compound & space group & system & theory & remark & result \\
\hline
InAl$_2$As$_2$Sb & Pm, #6 & Ti incorporated on the In sublattice (Ti$_{\mathrm{In}}$) (next to 3 As and 1 Sb), 1 in 4 & LDA & - & total spin magnetic moment of the cell 0.980 Bohr magnetons; largest local magnetic moment (spin contribution) 0.890 Bohr magnetons \\
Mg3Cd4S6Se & Cm & Au substituting for Cd (site 1 of 4), 1 in 8 & PBEsol & - & total spin magnetic moment of the cell 0.995 Bohr magnetons; largest local magnetic moment (spin contribution) 0.189 Bohr magnetons \\
MgGd$_3$AlS$_7$ & P6$_3$, #173 & neutral S self-interstitial (S$_{\mathrm{i}}$), 24-atom cell & N12 & - & total spin magnetic moment of the cell 42 Bohr magnetons; largest local magnetic moment (spin contribution) 6.696 Bohr magnetons \\
SrLa$_2$SnO$_6$ & P2$_1$/c, #14 & Al incorporated on the Sn sublattice (Al$_{\mathrm{Sn}}$), 1 in 4 & r²SCAN & - & total spin magnetic moment of the cell 1 Bohr magnetons; largest local magnetic moment (spin contribution) 0.284 Bohr magnetons \\
LiSrBO$_3$ & P2$_1$/c, #14 & Ge incorporated on the B sublattice (Ge$_{\mathrm{B}}$), 1 in 4 & rev-vdW-DF2 & - & total spin magnetic moment of the cell 1 Bohr magnetons; largest local magnetic moment (spin contribution) 0.251 Bohr magnetons \\
Gd3SnO & C222 & In substituting for Sn, 1 in 6 & HSE06 & - & total spin magnetic moment of the cell 0.111 Bohr magnetons; largest local magnetic moment (spin contribution) 7.149 Bohr magnetons \\
2H-SiC & P6$_3$mc, #186 & Ir incorporated on the Si sublattice (Ir$_{\mathrm{Si}}$), 4.17% Ir & LMBJ & - & total spin magnetic moment of the cell 1 Bohr magnetons; largest local magnetic moment (spin contribution) 0.404 Bohr magnetons \\
chalcopyrite CdSnP$_2$ & I$\bar{4}$2d, #122 & W incorporated on the Sn sublattice (W$_{\mathrm{Sn}}$), 1 in 8 & PBEsol & doubtful: the moment doesn't fit the electron count, so bands are partly filled on this k-mesh & total spin magnetic moment of the cell 1.111 Bohr magnetons; largest local magnetic moment (spin contribution) 0.409 Bohr magnetons \\
CaBiO$_2$I & I4mm, #107 & In incorporated on the Ca sublattice (In$_{\mathrm{Ca}}$), 1 in 5 & MS2 & - & total spin magnetic moment of the cell 1 Bohr magnetons; largest local magnetic moment (spin contribution) 0.390 Bohr magnetons \\
V$_2$Pt$_9$Ag & P4/mmm, #123 & Au incorporated on the Pt sublattice (Au$_{\mathrm{Pt}}$) (site 1 of 4), 1 in 18 & v2-sregTM & doubtful & total spin magnetic moment of the cell 2.879 Bohr magnetons \\
YScO2 & R-3m & neutral O interstitial, 28-atom cell & r2SCAN+rVV10 & - & total spin magnetic moment of the cell 0.074 Bohr magnetons; largest local magnetic moment (spin contribution) 0.021 Bohr magnetons \\
chalcopyrite CuAlS$_2$ & I$\bar{4}$2d, #122 & Hg incorporated on the Cu sublattice (Hg$_{\mathrm{Cu}}$), 10% Hg & r²SCAN & - & total spin magnetic moment of the cell 1 Bohr magnetons; largest local magnetic moment (spin contribution) 0.275 Bohr magnetons \\
AlSCl & P2$_1$/m, #11 & neutral antisite S on the Cl sublattice (S$_{\mathrm{Cl}}$), 48-atom cell & r2SCAN+D3(BJ) & - & total spin magnetic moment of the cell 1 Bohr magnetons; largest local magnetic moment (spin contribution) 0.555 Bohr magnetons \\
YInGeS$_4$ & P2$_1$, #4 & Zr incorporated on the Y sublattice (Zr$_{\mathrm{Y}}$), 1 in 4 & PBEsol & doubtful: the moment doesn't fit the electron count, so bands are partly filled on this k-mesh & total spin magnetic moment of the cell 0.698 Bohr magnetons; largest local magnetic moment (spin contribution) 0.238 Bohr magnetons \\
Ba$_3$Cr$_2$S$_6$ & R$\bar{3}$c, #167 & Sb incorporated on the S sublattice (Sb$_{\mathrm{S}}$), 1 in 24 & r²SCAN & not the ground state & total spin magnetic moment of the cell 23 Bohr magnetons; largest local magnetic moment (spin contribution) 3.005 Bohr magnetons \\
LaCoN$_3$ & C2/m, #12 & Fe incorporated on the Co sublattice (Fe$_{\mathrm{Co}}$), 8.33% Fe & BEEF-vdW & - & total spin magnetic moment of the cell 0.998 Bohr magnetons; largest local magnetic moment (spin contribution) 1.109 Bohr magnetons \\